Calculated properties

Pt<sub>2</sub>VSe<sub>3</sub> in #11
functional: r2SCAN+rVV10
formation energy: -0.38 eV per atom

C<sub>19</sub>H<sub>14</sub>FeNO<sub>3</sub>Re in #2
functional: r2SCAN+rVV10
energy above the hull (EAH): 256 meV/atom
cohesive energy: 5.36 eV per atom
ρ<sub>calc</sub>: 2.27 g/cm^3
SOC-corrected formation energy: -0.085 eV per atom

Li3Dy2HoSe6 in C2/m
functional: r2SCAN shifted to the HSE06 gap
remark: 4f levels left out
theoretical offset of the absorption onset above the band gap: 1.16 eV
absorption threshold for vertical transitions at α = 10 μm⁻¹: 3.57 eV
direct-transition absorption coefficient α(589 nm): 0.00 per μm
ideal PCE at 0.5 μm absorber thickness (direct transitions only): 0.8 %

C<sub>32</sub>H<sub>28</sub>N<sub>4</sub>NiO<sub>8</sub> in #2
functional: r2SCAN+rVV10 shifted to the HSE06 gap
absorption threshold for vertical transitions at α = 1 μm⁻¹: 4.40 eV
theoretical offset of the absorption onset above the band gap: 0.80 eV
absorption threshold for vertical transitions at α = 10 μm⁻¹: 4.48 eV
direct-transition absorption coefficient α(589 nm): 0.00 per μm
ideal PCE at 0.5 μm absorber thickness (direct transitions only): 0.2 %